Simulation summary

- O out-diffusion at the Nb(110) surface, 1.6 O atoms/nm², from the lowest-energy site at a depth of 2.15–4.3 Å to the lowest-energy site within 2.15 Å below the surface: BEEF-vdW + harmonic transition-state theory on rescaled rev-vdW-DF2 geometries and vibrations log10 of the rate coefficient in 1/s at 200 °C -2.3, log10 of the rate coefficient in 1/s at 300 °C 0.4, log10 of the rate coefficient in 1/s at 400 °C 2.2